When the gas-phase dissociative ionization e⁻ + BMe2(PH3) → BMe2⁺ + PH3 + 2 e⁻ is calculated with r²SCAN-D4//ωB97X-D3(BJ) (remark: not checked against measurements), the thermochemical threshold at 0 K is 7.12 eV.
We ran ωB97M-V//ωB97X-D3(BJ) on the gas-phase DEA reaction CHF2I + e⁻ → CF2I⁻ + H (remark: not checked against measurements) and found that its thermochemical threshold at 0 K is 1.62 eV.
When the gas-phase dissociative electron attachment e⁻ + AlMe2(NiPr2) → AlMe2 + NiPr2⁻ is calculated with B2GP-PLYP-D3(BJ)//ωB97X-D3(BJ) (remark: not checked against measurements), the thermochemical threshold at 0 K is 3.25 eV.
We ran B2GP-PLYP-D3(BJ)//ωB97X-D3(BJ) on the gas-phase dissociative ionization e⁻ + SnCpCl3 → SnCpCl2 + Cl⁺ + 2 e⁻ (remark: not checked against measurements) and found that its thermochemical threshold at 0 K is 16.47 eV.
We ran B2GP-PLYP-D3(BJ)//ωB97X-D3(BJ) on the gas-phase dissociative electron attachment e⁻ + Cu(nacnac)(CO) → Cu(CO)⁻ (as loosely held pieces) + nacnac (nacnac: N,N'-dimethyl-2,4-pentanediiminato) (remark: not checked against measurements; a ground state's spin is unsure; spin-contaminated) and found that its thermochemical threshold at 0 K is 4.28 eV.
When the gas-phase dissociative electron attachment e⁻ + CH2=CMeCOOMe → CH3OC(O)CCH2⁻ + CH3 (parent molecule: methyl methacrylate) is calculated with CCSD(T)//ωB97X-D3(BJ) (remark: not checked against measurements), the thermochemical threshold at 0 K is 2.64 eV.
We ran B2GP-PLYP-D3(BJ)//ωB97X-D3(BJ) on the gas-phase dissociative electron attachment e⁻ + ZnEtF → ZnEt⁻ + F (remark: not checked against measurements) and found that its thermochemical threshold at 0 K is 4.72 eV.
We ran PBE0-D3(BJ)//ωB97X-D3(BJ) on the gas-phase dissociative electron attachment e⁻ + Ti(NMe2)(OH)3 → Ti(NMe2)(OH)2 + OH⁻ (remark: not checked against measurements) and found that its thermochemical threshold at 0 K is 2.88 eV.